DFT results

According to DD-PBE0 on HSE06 geometries, a complex of Ge substituting for Al and an Al vacancy in corundum (aluminum oxide) (charge -1, spin 1/2, about C1 symmetry, nucleus: Al with 6 O at 1.84 to 1.99 Å, 1.99 Å from the atom with the most spin) has a ²⁷Al quadrupolar coupling constant of 4.91 MHz and a Voronoi spin population of the atom of -0.006 electrons.

At the r²SCAN+rVV10 level, a Cl atom (in Cl2H2MoO2; bonded to Mo) of the adsorbed product of the step O-MoCl3(OH)* + H2O → O-MoCl2(OH)2* + HCl (earlier: MoCl5 binds at O-H and loses Cl as HCl, then H2O replaces the grafted group's Cl with OH, releasing HCl) on OH-terminated α-cristobalite SiO2(101) bearing 4.9 single Si–OH groups per square nanometer (0.61 nm⁻² coverage) (remark: the product may have lower forms) shows a bond length d(Cl-Mo) of 2.27 angstrom and a Δz above the uppermost heavy atom of the adsorbate-free surface of 3.1 angstrom.

According to a mean-field microkinetic model on r²SCAN+rVV10//rev-vdW-DF2 (worse than guessing on published processes), thermal atomic layer deposition of WSi2 on Si-terminated tetragonal WSi2(112) using W((CH3)3CN)2(N(CH3)2)2 followed by SiH3Cl (doses: 10 Pa for 2 s then 100 Pa for 10 s, with 5 s purges) (remark: this model missed its lab check; growth from the precursor alone may be false; the model has no sink for the precursor's carbon, so any that stays limits growth; saturation is unsure, as dense layers rebuild the surface; no growth of WSi2, with solid Si3N4 favoured; that may be false, as this functional puts deposition too far uphill) has a net growth per cycle of silicon at a deposition temperature of 100 °C of 0.00 atoms/nm², a net growth per cycle of tungsten at a deposition temperature of 100 °C of 0.00 atoms/nm², a net growth per cycle of silicon at a deposition temperature of 200 °C of 0.00 atoms/nm², a net growth per cycle of tungsten at a deposition temperature of 200 °C of 0.00 atoms/nm², a net growth per cycle of silicon at a deposition temperature of 400 °C of 0.00 atoms/nm² and a net growth per cycle of tungsten at a deposition temperature of 400 °C of 0.00 atoms/nm².

At the PBE0-D3(BJ) level, gaseous [Zn(NHMe)2]2 shows a d_min(Zn-N), central atom to ligand of 1.818 angstrom, a longest Zn-N bond length, centre to ligand of 2.025 angstrom, an intrinsic atomic orbital charge on the central Zn of 1.39 e, a Q_Bader of the central Zn of 1.11 e and an interatomic distance between the two central atoms of 2.823 angstrom.

At the ωB97X-D3(BJ) level, gaseous Ga(allyl)Me⁻ (singlet, anion of: (allyl)(methyl)gallium) shows a shortest Ga–C bond length (central atom to ligand) of 2.096 angstrom, a longest Ga–C distance from the central atom to a ligand of 3.312 angstrom and a C-Ga-allyl angle of 91 degrees.

According to HSE06, Ta at an interstitial site in monoclinic hafnia (charge 0, spin 1/2, about C1 symmetry, nucleus: O with 4 Hf at 2.13 to 2.31 Å and 1 Ta at 2.19 Å, 2.19 Å from the atom with the most spin) has a smallest-magnitude principal value of the ¹⁷O hyperfine tensor of -16.1 MHz, an oxygen-17 hyperfine interaction tensor eigenvalue with the middle absolute value of -17.1 MHz, a largest-magnitude principal value of the ¹⁷O hyperfine tensor of -20.1 MHz and a core correction A1c to the ¹⁷O Fermi-contact hyperfine coupling of -0.02 MHz.

At the r²SCAN level, interstitial W in rutile GeO2 (space group P42/mnm) (remark: the guest may have taken a host atom's site; this charge state isn't settled) shows a QTAIM charge of the W atom with the defect in the +6 charge state of 3.16 e and a QTAIM charge of the W atom with the defect in the +5 charge state of 2.80 e.

According to LC-ωPBE-D3(BJ)/SMD//B3LYP-D4, the reaction of CH3C(O)OOH with Si(GeH3)2(SiH3)(SiH2OH) in water to give CH3COOH and Si(GeH3)2(SiH3)(OSiH2OH) (1 mol dm⁻³ in pure water, undissociated forms, no explicit solvent) (remark: checked against only a few measurements) has a Gibbs free energy change for the reaction at 25 °C of -494.2 kJ/mol.

At the ωB97M-V//ωB97X-D3(BJ) level, gaseous ReO2F3 (name: trifluorodioxorhenium) shows a Re 5d character of the added electron's orbital in the geometry-optimised anion of 58 %, an O 2p character of the added electron's orbital in the geometry-optimised anion of 21 %, a F 2p character of the added electron's orbital in the geometry-optimised anion of 17 % and a √⟨r²⟩ of the excess-electron orbital at the anion's equilibrium structure of 1.4 angstrom.

At the r²SCAN+rVV10 on rev-vdW-DF2 geometries level, an ordered monolayer of the phosphonic acid C6H7O3P (R-PO(OH)2 → RPO3H* + ½ H2, R = phenyl) on adsorbate-free Ru(0001) surface (packing density 4.54 molecules/nm², 2 per supercell) (remark: this kind of calculation missed its lab check; such changes were mostly too negative) shows a work function change upon coating of -2.78 eV.

At the PBEsol level, the NbOI2 monolayer (NbOI2 structure type) (in a form with no polar shift, on its own relaxed lattice) (remark: not checked against measurements) shows an E − E_polar of 0.19 meV per 8-atom cell.

According to r²SCAN+rVV10, wurtzite-structure AlN with 66.7% of its cation sites occupied by Ga (σ = 0, Ga32Al16N48 SQS (one configuration), lowest path found for P reversal of 48 f.u., no constraint on the path) has a volume per cation at the transition state of 22.51 Å³, a (c/a)_TS of 1.640 and a computed Eg (at the transition state) of 2.88 eV.

At the HSE06 level, H interstitial near the amorphous Al2O3/amorphous InGa3Zn2O8 interface (site in a-Al2O3 at 2.6 Å from interface no. 1, bound to 1 O in the +1 state and to 1 Al in the -1 state, Fermi energy at the a-InGa3Zn2O8 valence band edge, vs. H2 molecules) (remark: one site in one model; not checked against measurements) shows a formation energy for a defect charge of +1 of -3.33 eV, a formation energy for a defect charge of 0 of 2.49 eV and a formation energy for a defect charge of -1 of 4.83 eV.

According to ωB97X-D3(BJ), the reactant complex of the gas-phase reaction HfCpCl3 + SiH3OH → Hf(OSiH3)Cl3 + CpH (singlet; second reactant: a molecular model of a lone silanol, in its smallest model; surface modeled: silica) has a H–C distance (bond formed in the reaction) of 3.38 angstrom and a Mayer bond index of the H-C bond that the reaction creates of 0.00.

According to r²SCAN+rVV10//rev-vdW-DF2, the loss of iodine from SiIOCH(CH2N(CH3)2)(CH3)* to form SiOCH(CH2N(CH3)2)(CH3)* and I* on the Si-terminated (111) facet of NiSi2 (remark: not checked against measurements) has a ΔEr (each adsorbed species calculated separately) of -0.20 eV.

At the r²SCAN+rVV10 level, MoCl5 adsorbed on Si(111), with one CH3 on each top Si atom (coverage 0.87 per nm², intact) (remark: the gap nearly closes, so it's sensitive to the cell and method) shows a shortest nonbonded Cl···H distance between adsorbate Cl and surface H of 2.80 angstrom and a largest Mo-Cl bond length change, adsorbed minus free molecule of 0.113 angstrom.

According to HSE06 on r²SCAN geometries, an In atom (bonded to 6 O; 3.99 Å from the defect) at interstitial H (charge -1; as H on metal; nearest metals Zn at 1.5 Å, Ga at 2.5 Å, Ga at 2.7 Å, In at 2.9 Å and Ga at 3.0 Å) in a-InGaZnO4 (cooling rate 3 K/ps) (remark: such values missed their lab check, which had only other elements; a learned potential made the glass; usually not the lowest form at this charge; includes a lasting rearrangement of the glass) has a ¹¹⁵In quadrupolar coupling constant C_Q of 169 MHz.

According to r²SCAN on r²SCAN+rVV10 geometries, the reaction Si-O + H2O → Si-OH + H-O of one molecule with one Si-O bond in BPSG dielectric containing three boron and two phosphorus atoms per 14 silicon atoms (represented by Si28B6P4O75) (one bond selected for low ETS, r = 1.62 Å, CN(attacked Si) = 4 O, CN(leaving O) = 2 Si, θ(Si–O–Si) = 133°) (remark: not checked against measurements; the glass is a bond-switching model) has an E(pre-reaction complex) − E(empty glass) − E(free molecule) of -0.78 eV.

According to B2GP-PLYP-D3(BJ)//ωB97X-D3(BJ), the gas-phase ion-pair formation e⁻ + Re(O)Me → ReO⁻ + CH3⁺ + e⁻ (remark: not checked against measurements) has a thermochemical threshold Eth(0 K) of 11.66 eV.

At the rev-vdW-DF2 level, the NH2/Rh(111) adsorption system shows a closest N(ads)–Rh(surf) contact of 2.06 angstrom and an adsorbate N–H bond length of 1.02 angstrom.

At the RPBE//rev-vdW-DF2 level, *CH3CH(CH3)NCCHN → *CH3C(CH3)NCCHN + *H on the Al/Co-terminated CoAl(110) facet (remark: not checked against measurements) shows a ΔEr (each adsorbed species calculated separately) of -0.50 eV.

According to r²SCAN, a complex of Mg substituting for Zn and Mg substituting for Zn in wurtzite zinc oxide (in the q = 0 charge state) has a Bader effective charge of an individual Zn atom at a distance of 4.0 Å from the defect center of 1.27 e and an average net Bader charge of 2 zinc atoms at a distance of 4.6 Å from the defect centre of 1.27 e.

At the r²SCAN level, interstitial molecular N2 in amorphous In-Ga-Zn-O with In:Ga:Zn of 3:2:1 (molecular N2, no metal in the first coordination shell of either N, defect in the 0 state) (remark: a learned potential made the glass) shows a bond distance R_N–N of 1.097 angstrom, a highest harmonic vibrational frequency of the defect atoms (host fixed) of 2349 1/cm and an average Bader charge of those N atoms of -0.07 e.

According to r²SCAN+rVV10, the etch step (*Ge)2(*SiH)GeH + O(g) → (*Ge)2(*SiH)Ge• + OH(g) (O• taking H) on (100)-oriented Si0.5Ge0.5 with a 2×1 surface whose dimer atoms each carry one H (in-plane cell area of 1.22 nm²) (remark: not checked against measurements; a structure isn't fully relaxed; one random arrangement of the alloy; other bonds change too) has an energy of the adsorbed products relative to the separated reactants of -3.83 eV and a desorption energy E_des of the volatile product of 2.32 eV.

According to LDA, rutile TiO2 with 3 Si for Ti in 8 formula units (one quasi-random cell, stress-free, space group C2/m, the ideal rutile cell's axes a ≤ b) (remark: the same calculation in PBEsol on the r2SCAN+rVV10 structure missed its lab check; functionals give different space groups) has an electronic contribution to the permittivity along a of 5.82, a relative permittivity at optical frequencies for E ∥ b of 5.82 and an ε∞ along c of 6.70.

At the ωB97M-V/SMD//B3LYP-D4 with 12 explicit outer waters level, the reaction [Zn(H2O)6]²⁺ + C4H4O6²⁻ ⇌ [Zn(C4H4O6)(H2O)5] + H2O in aqueous solution (ligand, in any protonation state: L-tartrate) (remark: this method missed its lab check; the method's mean absolute error on like measurements is 1.8 log units) shows a log10 of the complex formation constant at 25 °C of 6.2 and a standard Gibbs free energy of reaction at 25 °C of -35.3 kJ/mol.

At the r²SCAN+rVV10 level, the reaction MoO2Cl* → MoO2* + Cl* (further dissociation; following MoO2Cl2 → MoO2Cl* + Cl*; the grafted Mo is bonded to three Ge of the surface) on bare Ge(100) with asymmetric dimers in a p(2×2) arrangement (surface supercell of 1.28 nm²) (remark: not checked against measurements; a lower path may exist) shows an E_act of 1.26 eV and a reverse activation barrier Ea(rev) of 0.67 eV.

At the LC-ωPBE-D3(BJ)/SMD//B3LYP-D4 level, Y-O bond breaking by HCl(aq) in Y2O3 modeled as an Y(OH)F(H2O)-OY(OH)2(H2O) cluster (3 extra explicit H2O, [preassociated etchant] = 1 M, via initial coordination of the entering group to the metal) (remark: this method missed its lab check; the change with temperature is unreliable; the metal has fewer neighbors than in many solids, so may react far more easily than its film; the metal may hold too few waters; ωB97M-V's barriers on metals are below measured ones; forms with a further bridge, which can be much lower, were left out) shows a log10 of the Eyring rate constant per bond (s⁻¹) at 80 °C and 1 M preassociated etchant of 5.5.

At the r²SCAN-D4/SMD//B3LYP-D4 level, the aqueous cleavage of the Si-Cl bond of Si(SiH3)3-Cl (a cluster model of silicon after a halogen's etch) by F⁻ (4 further explicit waters, etchant at 1 mol/L, associative path) (remark: this method missed its lab check; rough, as its top isn't a saddle) shows a Gibbs free energy barrier at 25 °C (largest rise from the reactants or any preceding minimum) of 42.8 kJ/mol and a log10 of the per-bond transition state theory rate in s⁻¹ at 25 °C in 1 M etchant of 5.3.

At the scalar-relativistic ωB97M-V level, an isolated pair of neutral In and Ta atoms (lowest electronic state found, relative to the separate atoms) (remark: not checked against measurements; lacks spin-orbit coupling, which matters here) shows a potential energy of interaction with the atoms 1.1 Å apart of 173.7 eV, a potential energy of interaction with the atoms 1.2 Å apart of 114.3 eV, a potential energy of interaction with the atoms 1.3 Å apart of 75.90 eV, a potential energy of interaction with the atoms 1.4 Å apart of 50.76 eV, a potential energy of interaction with the atoms 1.5 Å apart of 34.16 eV and a potential energy of interaction with the atoms 1.6 Å apart of 23.04 eV.

At the r²SCAN ΔSCF level, an added O atom (bonded to 6 W at 1.96 to 2.52 Å; 3.0 Å into the electrode from the electrode's outer plane that the polarization points towards) at interstitial O (3.0 Å into the electrode from the electrode's outer plane that the polarization points towards) in a stack of orthorhombic Hf0.5Zr0.5O2 between W(001) electrodes with 6.0 more O per nm² (remark: atoms' shifts narrowly missed their lab check; one small model of the interface; the stack has a lower, rebuilt form; the shift's zero is unsure by a few tenths of an eV; includes this model's interface dipole) shows a core-level O 1s binding-energy shift (relative to the mean line 3 to 5.5 Å from the metal in the orthorhombic Hf0.5Zr0.5O2 without the defect) of 1.68 eV.

According to r²SCAN+rVV10//rev-vdW-DF2, the reaction SiBrI* → SiBr* + I* on Si-terminated Mo3Si(110) (remark: the same calculation in rev-vdW-DF2 missed its lab check) has an intrinsic activation energy of the surface step, from the adsorbed reactant of 0.18 eV.